First-principles data

Crystal & System & Method & Remark & C_Q (e²qQ/h) of ⁷¹Ga [MHz] & Electric field gradient asymmetry parameter \\
\hline
amorphous InGaZnO4 & Ga atom (with a share of the trapped electrons; neighbours O at 1.92, 1.93, 1.95 and 2.02 Å; nearest metal Zn at 3.07 Å; 1.85 Å from the defect) at an O vacancy (charge 0; the missing O was bonded to 3 In and 1 Ga; nearest metals Ga at 1.8 Å, In at 2.0 Å, In at 2.3 Å, In at 2.6 Å and Ga at 3.6 Å) & HSE06 on r2SCAN geometries & such values missed their lab check; a learned potential made the glass; it may ionize in a larger cell; the sign means little, as η is near 1 & 14.9 & 0.88 \\